Calculated properties

1. Be3CdSe2Te2 [C2, no. 5]: PBEsol mean interatomic distance between beryllium and its 4 nearest neighbouring atoms 2.355 angstrom, mean interatomic distance between cadmium and its 4 nearest neighbouring atoms 2.665 angstrom
2. MgBeO2 [Cm]: r2SCAN mean interatomic distance between beryllium and its 4 nearest neighbouring atoms 1.726 angstrom, mean interatomic distance between magnesium and its 4 nearest neighbouring atoms 1.921 angstrom
3. BeZnCd2S2Se2 [Pm, no. 6]: r2SCAN mean interatomic distance between beryllium and its 4 nearest neighbouring atoms 2.229 angstrom, mean interatomic distance between zinc and its 4 nearest neighbouring atoms 2.383 angstrom
4. BeCd3Se2Te2 [C2, no. 5]: PBEsol mean interatomic distance between beryllium and its 4 nearest neighbouring atoms 2.346 angstrom, mean interatomic distance between cadmium and its 4 nearest neighbouring atoms 2.721 angstrom